r2SCAN on r2SCAN+rVV10 geometries predicts that a surface Rh atom (bonded to H and 9 Rh; level with the adsorbate-free surface's top heavy atom; one of 3 alike) beside the adsorbed product of the step OH* → O* + H* (earlier: OH is adsorbed alone) on clean (111) surface of rhodium (θ = 1.01 nm⁻²) (remark: the product may have lower forms) has a Bader atomic charge q(Rh) in the electronic ground state of 0.01 e, an atoms-in-molecules (AIM) charge on Rh with the core vacancy present and its charge counted of -0.12 e and a spread of initial-state Rh 3d5/2 binding-energy shifts over like sites (maximum minus minimum) of 0.10 eV.
HSE06 on r2SCAN geometries gives substitutional Mn solute on the In site at the (0001) deformation fault (I2) in InN (P6_3mc) (net charge -1 e) (remark: not checked against measurements) a dopant segregation energy at the site closest to the fault plane, taken from the side of the polar fault with the lower dopant energy, negative values meaning segregation is favored of 0.073 eV and a minimum segregation energy over sites near the planar fault, for the side of the polar fault on which the defect has the lower energy, negative if bound to the fault of -0.018 eV.
r2SCAN+rVV10 predicts that the reaction N-AlEt2* + N2H4 → N-AlEt(NHNH2)* + C2H6 (co-reactant's ligand exchange; following N-H* + AlEt3 → N-AlEt2* + C2H6; the grafted Al is bonded to one N and one NH2 of the surface) on AlN(10-10) surface terminated by one NH2 per top-layer Al and one H per top-layer N (0.93 nm² surface cell) (remark: not checked against measurements) has an adsorption energy before reaction (negative if bound) of -0.54 eV, a ΔE_rxn from the separated reactants to the separated products of -0.98 eV, a reaction energy for the lowest-energy site found, between separated reactants and separated products of -1.30 eV, a reaction energy excluding product desorption (separated reactants to adsorbed products) of -1.16 eV and an energy cost of desorbing the gaseous product from the surface of 0.18 eV.
harmonic transition-state theory on rev-vdW-DF2 predicts that the reaction MoI4* + Si* → MoI3* + SiI* on Si-terminated tetragonal MoSi2(112) (remark: this method missed its lab check on barriers; the surface itself rearranges; a lower path, on which other bonds change too, may exist) has a lg(k_rev/s⁻¹) at 300 °C, site-normalised, unit coverages of -7.2.